* vanadium aluminum carbide [P63/mmc, #194], substitutional tin impurity at the carbon site: RPBE on r2SCAN geometries (remark: not checked against measurements) solution energy of Sn relative to bulk Sn and diamond 8.50 eV
* ruthenium(IV) oxide [P42/mnm, #136], boron interstitial defect, most stable site, B next to 4 O, B taken from B2H6 with release of H2: DFT (r2SCAN) (remark: not checked against measurements; run without spin, though r2SCAN would give the crystal moments) dissolution energy neglecting zero-point vibrations -1.95 eV, zero-point-corrected energy of solution ΔE_sol -2.24 eV
* titanium disilicide [Cmcm, #63], platinum interstitial defect: RPBE on r2SCAN geometries (remark: not checked against measurements) E_sol(Pt) vs. bulk Pt 1.11 eV
* Ti interstitial in a-HfAl2O5, charge +3, Fermi level at mid-gap, mean over cells' lowest sites: r2SCAN+rVV10 on r2SCAN geometries (remark: not checked against measurements; a learned potential made the glass; the glass settled further in some cells) E_sol vs. bulk Ti -2.96 eV, solution energy relative to a free Ti atom -7.84 eV
* amorphous LaAlO3 network, one Ne atom, at one cell's lowest site, centred 2.4 Å from the nearest atom of the undisturbed glass, closest contact Ne to O 2.60 Å: PBE0-D3(BJ) on r2SCAN+rVV10 geometries (remark: not checked against measurements; a learned potential made the glass) incorporation energy E_inc (free-gas reference, negative means bound) 0.32 eV
* TiAlN2 [I41/amd, #141], substitutional beryllium impurity at the titanium site, an ordered alloy: DFT (r2SCAN) (remark: not checked against measurements) dissolution energy of Be with elemental bulk Be and Ti as reference states 2.03 eV
* an extra Au atom in amorphous W50Si20N30, relaxed from the largest voids, mean over sites: RPBE on r2SCAN geometries (remark: not checked against measurements; a learned potential made the glass; an estimate, as the glass settled further at some sites) E_sol vs. bulk Au 1.32 eV
* tantalum hemicarbide [P-3m1, #164], F bound to the Ta vacancy, F next to 3 Ta, including the vacancy's formation, F taken from HF with release of H2, removed Ta referred to the pure element: DFT (r2SCAN) (remark: not checked against measurements) dissolution energy neglecting zero-point vibrations 4.39 eV, zero-point-corrected energy of solution ΔE_sol 4.34 eV